Computed values

La$_2$PdRh$_2$ (101) (P4/mbm), film thickness 5.1 Å by PBEsol → DOS within ~0.2 eV of E$_F$ 0.628 states/eV per atom
HfPt$_2$SSe$_5$ (P3m1), P$_\text{Se}$ center (site 5 of 5), 1/20 substitution by rMS-RPBEl (remark: doubtful: it includes the strain energy of another functional's geometry) → energy of substitution 2.01 eV
Co$_3$Rh$_2$Ru$_2$ (11$\bar{2}$0) (R3m), film thickness 3.9 Å by r2SCAN (remark: doubtful) → DOS within ~0.2 eV of E$_F$ 1.098 states/eV per atom, spin polarization near the Fermi level -34.04 %, max. atomic spin moment m$_s$ 2.230 μ_B
Co$_4$Ge$_6$Mn (001) (I$\bar{4}$2m), film thickness 4.3 Å by HSE06 (remark: doubtful) → E$_{vac}$ − E$_F$ 4.96 eV
Sb4STe5, Bi substituting for Te (site 3 of 3) in a sheet, 1 in 10 by PBEsol (remark: doubtful) → energy of substitution 1.23 eV
Hf$_2$N$_5$Ti$_2$V (R$\bar{3}$m), neutral Vac$_\text{Ti}$ center, 40-atom simulation cell, with respect to the elemental phases by HSE06 (remark: doubtful: it includes the strain energy of another functional's geometry) → formation enthalpy 2.45 eV
Mg6Pt5Ag, (001) film, about 14 Å thick ({101} on the underlying tetragonal axes), with Cd for the outermost Mg by PBEsol → nearest-neighbor distance averaged over all atoms 2.702 Å, z$_{max}$ − z$_{min}$ of the atomic positions 11.93 Å, distance from a substituent to the closest unsubstituted atom of the slab 2.768 Å
O$_6$Pb$_2$SnTi (Pmm2) by HISS+SOC → calculated band gap 3.92 eV
Hf2Co6B (Fm-3m) by r2SCAN → mean atomic volume 11.6 Å³ per atom
FeRu$_5$Sn$_6$ (C2/m) by HSE06 (remark: doubtful: it includes the strain energy of another functional's geometry) → E$_f$ -0.18 eV atom⁻¹
CoCu$_2$Ni (11$\bar{2}$0) (R3m), film thickness 7.4 Å by EAM (force field) → γ$_{surf}$ 1.92 J m⁻²
AuPd$_4$Sn (110) (C2/m), film thickness 14.2 Å by r²SCAN-L → DOS within ~0.2 eV of E$_F$ 0.446 states/eV per atom
hafnium germanate (P4/nbm) by r²SCAN+D3(BJ)-ATM → m$_e$* 1.06 m₀
Al$_2$As$_5$GaIn$_2$ (010) (Imm2), film thickness 4.1 Å by r²SCAN+D4 → γ$_{surf}$ 0.66 J m⁻²
AgBiOSe (P4/nmm), neutral Ag interstitial, 32-atom cell, from the pure elements by vdW-DF3-opt2 (remark: doubtful: it includes the strain energy of another functional's geometry) → formation enthalpy 1.74 eV
As$_2$GaIn$_5$Sb$_4$ (100) (C2), film thickness 13.4 Å by HSE06 → calculated minimum vertical band gap 0.728 eV